Simulation summary

Formula, Space group, System, Functional, Remark, ΔE_sub [eV]
MgRh2Bi4, R-3m, "Pb substituting for Mg, 1 in 4", r²SCAN, -, 0.9
Nb3V2C2N3, "P3m1, trigonal", "Ta_Nb defect (site 1 of 3), sublattice concentration 1/12", PBEsol, -, -0.1
Rb2LaBiSe4, "P2/m, monoclinic", "Zn_Bi defect, sublattice concentration 1/4", MACE-MPA-0 (machine-learned potential), -, 1.0
ordered WS1.5Se0.5, "P3m1, trigonal", "Cl_Se defect, sublattice concentration 1/4", r²SCAN, doubtful: it includes the strain energy of another functional's geometry, 1.0
MgHgSn2P4, "I-4, tetragonal", "Ge_P defect, sublattice concentration 1/16", PBEsol, -, 1.1
Y2AuAg3, "P4mm, tetragonal", "Ca_Y defect (next to 6 Ag and 4 Au), sublattice concentration 1/8", PET-OMat-S (machine-learned potential), -, 0.4
Sc2Ag3Ga2, "C2/m, monoclinic", "Zn_Ga defect, sublattice concentration 1/8", PET-OMat-S (machine-learned potential), -, 0.3
Tl2Sn2S3, "C2/c, monoclinic", "In_Sn defect, sublattice concentration 1/8", PET-OMat-S (machine-learned potential), -, 0.5
HfZr3TiN5, "I4mm, tetragonal", "F_N defect (next to 4 Hf and 2 Zr), sublattice concentration 1/25", BEEF-vdW, -, 0.6
Nb6WPd, I4/mmm, "Ti substituting for Nb (next to 12 Nb, 1 Pd and 1 W), 1 in 24", r²SCAN, -, -0.1
ordered PtSe1.2Te0.8, "P-3m1, trigonal", "In_Pt defect (next to 3 Se and 3 Te), sublattice concentration 1/20", r²SCAN+SOC, doubtful: it includes the strain energy of another functional's geometry, 0.0
Ti10Ge7, "P-31m, trigonal", "Ta_Ti defect (site 2 of 3), sublattice concentration 1/20", PBEsol, -, 0.5
zeta-Cu10Sn3, "P6_3/m, hexagonal", "Pb_Sn defect, sublattice concentration 1/6", BEEF-vdW, doubtful: it includes the strain energy of another functional's geometry, 0.8
Ag3Sn, "Pm-3m, cubic", "Cd_Ag defect, sublattice concentration 1/24", HSE06, -, -0.1
WNbS4, "P-6m2, hexagonal", "Fe_Nb defect, sublattice concentration 1/4", rev-vdW-DF2, -, 1.5
SrAu3Zn2, "P6/mmm, hexagonal", "Al_Zn defect, sublattice concentration 1/12", r²SCAN, -, -0.3
InAl5N4P2, "Cm, monoclinic", "Ge_Al defect (site 3 of 5), sublattice concentration 1/15", LDA, doubtful: it includes the strain energy of another functional's geometry, 2.2
In4Ga2N3As3, "P3m1, trigonal", "Cd_In defect (site 4 of 4), sublattice concentration 1/16", HSE06, doubtful: it includes the strain energy of another functional's geometry, 0.4
Hf3ZrTiSe10, -, "S_Se defect (site 2 of 10) in a sheet, sublattice concentration 1/20", r²SCAN, -, -0.4
CaIrAl4Si2, P4/mmm, "Sr substituting for Ca, 1 in 4", PET-MAD-S 1.6 (machine-learned potential), -, -0.1
Ru2Al3, I4/mmm, "Ti substituting for Ru, 1 in 10", revTPSS, doubtful: it includes the strain energy of another functional's geometry, 1.0
ordered Cd0.75Hg0.25S, "P-4m2, tetragonal", "I_S defect (next to 4 Cd), sublattice concentration 1/16", r²SCAN, -, 1.1
TiAl3-type Pd3In, "I4/mmm, tetragonal", "Sb_Pd defect (site 2 of 2), sublattice concentration 1/24", r²SCAN, doubtful, 0.7
SrLaTi2O6, Pmn21, "N substituting for O (site 3 of 4), 1 in 24", HSE06, doubtful: it includes the strain energy of another functional's geometry, 2.5
inverse spinel magnesium indium oxide, "Imma, orthorhombic", "Cd_In defect (6-fold site), sublattice concentration 1/8", r²SCAN+rVV10, doubtful: it includes the strain energy of another functional's geometry, 3.3
Pb2SnS2Se, "Pm, monoclinic", "As_S defect (site 4 of 4), sublattice concentration 1/8", MACE-MPA-0 (machine-learned potential), -, 1.2
mitrofanovite Pt3Te4, "R-3m, rhombohedral", "Sc_Pt defect (next to 3 Pt and 3 Te), sublattice concentration 1/12", r²SCAN+SOC, doubtful: it includes the strain energy of another functional's geometry, -1.3
Sc2FePt, "Fm-3m, cubic", "Al_Fe defect, sublattice concentration 1/8", vdW-DF2, doubtful, -0.5
Zr2RhPt3Si4, "P-4m2, tetragonal", "W_Zr defect, sublattice concentration 1/8", PBEsol, -, 4.0
wurtzite-stannite Cu2HgGeS4, Pmn21, "Bi substituting for Ge, 1 in 4", r²SCAN, -, 1.5
SiSe2, P21/c, "Be substituting for Si (site 2 of 2), 1 in 8", HSE06, doubtful: it includes the strain energy of another functional's geometry, 1.0
Ti5Nb3N8, "P-1, triclinic", "Mo_Nb defect (site 1 of 2), sublattice concentration 1/6", HSE06, -, 1.7